Formula; Symmetry; Case; Functional; Remark; Result
Ti6PdAu; Pm-3; -; r²SCAN; -; cell volume per atom 16 Å³ per atom
Hf2Ni2AlSb; I-42d; temperature: 300, doping: 20; r²SCAN; -; "n-type N_v*K* at 300 K and a carrier density of 10²⁰ cm⁻³ 4.0; n-type power factor anisotropy at 300 K (best-axis peak over worst-axis value at the same doping) 1.1; p-type Fermi surface complexity factor N_v*K* at 10²⁰ cm⁻³ and 300 K 4.2; best-to-worst-axis S²σ ratio at 300 K, at the hole concentration that maximizes the best-axis S²σ 1.9"
HfSn3O8; Pmn2_1; -; r²SCAN; -; net magnetic moment μ 0.0 μ_B/atom
HeLu12N6; P-6m2; -; r²SCAN; the magnetic order is undecided; "largest atom-resolved magnetic moment 0.29 μB; saturation magnetic polarisation J_s 0.09 T; Fermi-level spin polarization magnitude 7 %; lowest energy among non-FM spin configurations, referenced to FM -0.2 meV per magnetic atom"
BaSrBi6; Cm; interstitial H; r²SCAN+rVV10; -; change in the cell's net magnetic moment due to a single hydrogen interstitial 0.00 μB
NaCu3Hf2O6; C2/m; -; r²SCAN; -; cell volume per atom 14 Å³ per atom
Hf2GaGe; Pmma; (001)-oriented surface; r²SCAN; -; E_surf 1.2 J m-2
CsGaSe2; C2/c; -; HSE06; -; "calculated smallest direct band-gap energy E_g,dir 3.54 eV; bandgap calculated with spin–orbit coupling (SOC) 3.50 eV"